Computed values

When PuCuKS₃ [Cmcm] is calculated with r2SCAN, the mean Bader charge on potassium atoms is 0.84 e, the mean Bader charge on copper atoms is 0.48 e, the mean Bader charge on plutonium atoms is 1.91 e and the mean Bader charge on sulfur atoms is -1.08 e.